trigonal FeCoNi(11-20) surface in P3m1, 4.9 Å thick film by DFT (PBEsol) -> total magnetic moment per atom 1.72 Bohr magnetons per atom
hexagonal TaSiC2(11-20) surface in P63mc, 4.8 Å thick film by DFT (PBEsol) -> D(E) averaged from about 0.2 eV below to about 0.2 eV above E_F 0.306 states/eV per atom
orthorhombic Ni2GeSi(010) surface in Pmc21, 16.9 Å thick film by DFT (PBEsol) -> D(E) averaged from about 0.2 eV below to about 0.2 eV above E_F 0.435 states/eV per atom
orthorhombic Ga2AlP2As(010) surface in Imm2, 7.8 Å thick film by DFT (PBE) -> VBM depth below vacuum 5.40 eV
t-ZrO2(100) surface, 5.4 Å thick film by hybrid DFT (HSE06) -> computed energy band gap 4.11 eV [observed: bulk ZrO2 (tetragonal, P42/nmc): band gap = 5.8 eV]
InGa2P2As, (100) thin film, approximately 8 Å thick, indexed in the ordered unit cell, with N on the outermost As sites by HSE06@PBE -> computed energy band gap 1.62 eV
monoclinic NbWSe4 in C2/m, 2D sheet, 2 layers thick by r2SCAN+D3(BJ) -> D(E) averaged from about 0.2 eV below to about 0.2 eV above E_F 0.470 states/eV per atom
IrNiSi2 in Pmm2, Sn substituting for Si (site 4 of 6), 8.33% Sn by DFT (PBE) -> D(E) averaged from about 0.4 eV below to about 0.4 eV above E_F 0.326 states/eV per atom
NiSbS in P213, (001) surface, 8.9 Å film by DFT (r2SCAN) (remark: doubtful: it includes the strain energy of another functional's geometry) -> surface energy 0.51 J/m²
cubic MoNiSi in F-43m, silicon-site gallium (GaSi), doped with 25% gallium by revPBE -> D(E) averaged from about 0.4 eV below to about 0.4 eV above E_F 1.057 states/eV per atom, spin polarisation near the Fermi level 23.54 %, total spin magnetic moment of the cell 4.983 Bohr magnetons, largest local magnetic moment (spin contribution) 0.918 Bohr magnetons
zircon-type HfSiO4 by HSE06@PBE -> computed smallest direct gap 7.721 eV
trigonal W2Mo2S7Se in P3m1 by SevenNet-0+D3(BJ) (machine-learned potential) -> C44 11.82 GPa, Poisson's ratio (Hill) 0.303
ScGa3O6 in R3 by PW91 (remark: doubtful: it includes the strain energy of another functional's geometry) -> energy relative to the composition-weighted average of Sc2O3 and Ga2O3 in their R-3 forms 31.83 meV atom⁻¹
cubic IrAl3(111) surface in Pm-3m, 13.3 Å thick film by DFT (PBEsol) -> work function 4.45 eV
tetragonal BaCa2PbO in P4/mmm by DFT (PBE) -> volumetric mass density 5.355 g/cm³, average distance from each atom to its closest neighbor 2.762 Å, lattice parameter along the a axis 5.036 Å, length of lattice vector c 5.388 Å, mean bond length at the Ba site for 2-fold coordination 2.694 Å, mean bond length at the Ca site for 2-fold coordination 2.518 Å
monoclinic Sc2AlN3 in P21/m, neutral interstitial oxygen atom (O(i)), 24-atom supercell, referenced to the pure elements by DFT (LDA) -> defect formation enthalpy ΔH_f -1.96 eV
GeSb2Te4, neutral Te vacancy (next to 3 Ge and 3 Sb) in a sheet, 28-atom cell by HSE06@PBE -> computed largest energy gap near the Fermi level 0.613 eV, computed occupied-unoccupied gap 0.613 eV
body-centered cubic Li, neutral vacancy (VLi), periodic cell with 54 atoms by DFT (PBE) -> D(E) averaged from about 0.4 eV below to about 0.4 eV above E_F 0.486 states/eV per atom
rhombohedral GaAl3As3Bi(11-20) surface in R3m, 4.1 Å thick film by DFT (PBEsol) -> VBM depth below vacuum 5.26 eV
rhombohedral MgPbO3(11-20) surface in R3c, 5.4 Å thick film by DFT (PBEsol) -> E_vac − E_CBM 5.92 eV
hexagonal BaTiS3 in P63/mmc by DFT (PBE) -> formation energy per atom -1.67 eV/atom
orthorhombic Mg14HfSn in Amm2, neutral vacancy on the magnesium sublattice (VMg) (site 7 of 7), periodic cell with 32 atoms by DFT (LDA) -> D(E) averaged from about 0.4 eV below to about 0.4 eV above E_F 0.489 states/eV per atom
rutile SnO2(001) surface in P42/mnm, 9.6 Å thick film by HSE06@PBE -> E_vac − E_CBM 5.73 eV [observed: SnO2 (P42/mnm): electron affinity = 4.9 eV]
rhombohedral Cu2SeBr in R3m by MACE-MPA-0 (machine-learned potential) -> min. optical phonon freq. at Γ (imag. as negative) 46.01 cm-1
trigonal Si2CGe in P3m1 by rSCAN -> D(E) averaged from about 0.4 eV below to about 0.4 eV above E_F 0.130 states/eV per atom
rhombohedral TiHfCN(11-20) surface in R-3m, 4.7 Å thick film by DFT (PBEsol) -> surface energy 3.55 J/m²
hexagonal TaWS4 in P-6m2 by PBE+rVV10L (remark: doubtful) -> D(E) averaged from about 0.4 eV below to about 0.4 eV above E_F 0.331 states/eV per atom
GeO2 in Pa-3, (001) surface, 4.8 Å film by DFT (PBE) -> surface energy 0.95 J/m²
TaNbO5 in Cm, (010) surface, 7.7 Å film by DFT (r2SCAN) (remark: doubtful: it includes the strain energy of another functional's geometry) -> surface energy 0.78 J/m²
trigonal CaBe2CS(11-20) surface in P3m1, 3.4 Å thick film by DFT (PBE) -> surface energy 0.53 J/m²
Ti2S3Se in P3m1, neutral S-on-Se antisite, 24-atom cell, from the pure elements by optB86b-vdW (remark: doubtful: it includes the strain energy of another functional's geometry) -> defect formation enthalpy ΔH_f -0.51 eV
TaNb3 in Fm-3m, (110) surface, 6.9 Å film by DFT (PBEsol) -> average distance from each atom to its closest neighbor 2.780 Å, z_max − z_min of the slab's atomic positions 4.539 Å, shortest interatomic distance 2.759 Å